Calculated properties

Compound	Symmetry	System	Functional	Remark	Result
beta-Si₃N₄	P6₃/m, No. 176	complex formed by the O interstitial and the O interstitial (Oᵢ–Oᵢ), μ_tot(q = 0) = 0 μB, μ_tot(q = -1) = 1 μB, q = -1 in a metastable atomic configuration	r2SCAN	a lower electronic state was found; such energies were too low in their lab check	vertical optical emission energy, conduction band to defect, charge 0 before capture 2.15 eV; vertical defect-to-conduction-band transition energy, initial charge -1 4.61 eV; photon energy of vertical emission on hole capture at charge -1, if radiative 0.38 eV; vertical photoionization energy for hole emission from charge state 0 2.84 eV
diamond (C)	-	complex formed by a substitutional Si atom and the H interstitial (Si(C)–Hᵢ), μ_tot(q = +1) = 0 μB, μ_tot(q = 0) = 1 μB, q = +1 in a metastable atomic configuration	HISS	the pair isn't bound at some charges; such values missed their lab check	vertical optical emission energy, conduction band to defect, charge +1 before capture 1.29 eV; vertical defect-to-conduction-band transition energy, initial charge 0 4.52 eV; photon energy of vertical emission on hole capture at charge 0, if radiative 1.50 eV; vertical photoionization energy for hole emission from charge state +1 4.73 eV
HfZrO₄	Pc, No. 7	Rh incorporated on the Hf sublattice (Rh(Hf)), μ_tot(q = -2) = 1 μB, μ_tot(q = -3) = 0 μB, q = -2 in a metastable atomic configuration	HSE06	such energies were too low in their lab check	vertical optical emission energy, conduction band to defect, charge -2 before capture 0.82 eV; vertical defect-to-conduction-band transition energy, initial charge -3 3.16 eV
β-Ga₂O₃	C2/m, No. 12	Mo incorporated on the Ga sublattice (Mo(Ga)), Ga site with 4 O ligands, mean bond length 1.84 Å, net spin moment 0 μB when the charge is +3 and 1 μB when it is +2, metastable geometry at charge +2	HSE06	the host also self-traps holes; such energies were too low in their lab check	photon energy of vertical emission on hole capture at charge +2, if radiative 0.49 eV; vertical photoionization energy for hole emission from charge state +3 3.00 eV
hexagonal La₂O₃	P3̄m1, No. 164	vanadium incorporated on the La sublattice, total spin moment of 1 μB in the +3 charge state and 0 μB in the +2 charge state	r2SCAN	one charge would lose its carrier to a band; such energies were too low in their lab check	vertical optical emission energy, conduction band to defect, charge +3 before capture 3.49 eV
4H-SiC	P63mc	C on Si's site next to F on C's site, on the hexagonal site of Si and the quasi-cubic site of C, net spin 0 μB at charge +1 and 1 μB at charge 0	HSE06	may be a broken-symmetry spin state; such energies were too low in their lab check	vertical optical emission energy, conduction band to defect, charge +1 before capture 0.42 eV; vertical defect-to-conduction-band transition energy, initial charge 0 1.80 eV; photon energy of vertical emission on hole capture at charge 0, if radiative 1.34 eV; vertical photoionization energy for hole emission from charge state +1 2.72 eV
monoclinic ZrO2	P21/c	Fe on Zr's site, net spin 5 μB at charge -1 and 4 μB at charge -2	HSE06	such energies were too low in their lab check	vertical optical emission energy, conduction band to defect, charge -1 before capture 0.92 eV; vertical defect-to-conduction-band transition energy, initial charge -2 2.79 eV
monoclinic HfO2	P21/c	La on Hf's site next to interstitial Cu, net spin 0 μB at charge 0 and 1 μB at charge -1, in a metastable form at charge 0	r2SCAN	one charge is never the lowest (negative U); the host also self-traps holes; such energies were too low in their lab check	photon energy of vertical emission on hole capture at charge -1, if radiative 3.12 eV